gaseous CoCp(C2H4), name: (cyclopentadienyl)(ethylene)cobalt
functional: binary-encounter-Bethe (BEB) theory on Hartree-Fock orbitals with an ωB97M-V threshold
remark: not checked against measurements; Hartree-Fock's electronic state may differ from DFT's
peak value of the total electron ionisation cross-section Q_ion: 18.7 Å²
energy of the electron-impact ionisation cross-section maximum: 78 eV

gaseous nPrCHO, name: butanal
functional: binary-encounter-Bethe (BEB) theory on Hartree-Fock orbitals with an ωB97M-V threshold
peak value of the total electron ionisation cross-section Q_ion: 11.1 Å²

gaseous Re(OH)3, name: trihydroxorhenium
functional: binary-encounter-Bethe (BEB) theory on Hartree-Fock orbitals with an ωB97M-V threshold
remark: not checked against measurements; Hartree-Fock's electronic state may differ from DFT's
peak value of the total electron ionisation cross-section Q_ion: 10.1 Å²
energy of the electron-impact ionisation cross-section maximum: 88 eV

gaseous TeH(NMe2), name: (dimethylamido)hydridotellurium
functional: binary-encounter-Bethe (BEB) theory on Hartree-Fock orbitals with an ωB97M-V threshold
remark: not checked against measurements
peak value of the total electron ionisation cross-section Q_ion: 13.1 Å²
energy of the electron-impact ionisation cross-section maximum: 66 eV

gaseous H2NCH2CH2NH2, name: ethylenediamine
functional: binary-encounter-Bethe (BEB) theory on Hartree-Fock orbitals with an ωB97M-V threshold
peak value of the total electron ionisation cross-section Q_ion: 10.4 Å²

gaseous Mo(NtBu)2Me2, name: bis(tert-butylimido)dimethylmolybdenum
functional: binary-encounter-Bethe (BEB) theory on Hartree-Fock orbitals with an ωB97M-V threshold
remark: not checked against measurements; Hartree-Fock's electronic state may differ from DFT's
peak value of the total electron ionisation cross-section Q_ion: 35.2 Å²
energy of the electron-impact ionisation cross-section maximum: 76 eV

gaseous Zn(EtCp)2, name: bis(ethylcyclopentadienyl)zinc
functional: binary-encounter-Bethe (BEB) theory on Hartree-Fock orbitals with an ωB97M-V threshold
remark: not checked against measurements
peak value of the total electron ionisation cross-section Q_ion: 34.7 Å²
energy of the electron-impact ionisation cross-section maximum: 75 eV

gaseous Ru(PMe3), name: (trimethylphosphine)ruthenium
functional: binary-encounter-Bethe (BEB) theory on Hartree-Fock orbitals with an ωB97M-V threshold
remark: not checked against measurements; Hartree-Fock's electronic state may differ from DFT's
peak value of the total electron ionisation cross-section Q_ion: 17.8 Å²
energy of the electron-impact ionisation cross-section maximum: 68 eV

gaseous Sb(CF3), name: (trifluoromethyl)antimony
functional: binary-encounter-Bethe (BEB) theory on Hartree-Fock orbitals with an ωB97M-V threshold
remark: not checked against measurements
peak value of the total electron ionisation cross-section Q_ion: 8.28 Å²
energy of the electron-impact ionisation cross-section maximum: 85 eV

gaseous CHFCl, name: chlorofluoromethyl radical
functional: binary-encounter-Bethe (BEB) theory on Hartree-Fock orbitals with an ωB97M-V threshold
peak value of the total electron ionisation cross-section Q_ion: 5.95 Å²

gaseous RhCp(OH2), name: aqua(cyclopentadienyl)rhodium
functional: binary-encounter-Bethe (BEB) theory on Hartree-Fock orbitals with an ωB97M-V threshold
remark: not checked against measurements; Hartree-Fock's electronic state may differ from DFT's
peak value of the total electron ionisation cross-section Q_ion: 20.4 Å²
energy of the electron-impact ionisation cross-section maximum: 74 eV

gaseous ZrF4(NH3), name: amminetetrafluorozirconium
functional: binary-encounter-Bethe (BEB) theory on Hartree-Fock orbitals with an ωB97M-V threshold
remark: not checked against measurements; Hartree-Fock's electronic state may differ from DFT's
peak value of the total electron ionisation cross-section Q_ion: 9.60 Å²
energy of the electron-impact ionisation cross-section maximum: 114 eV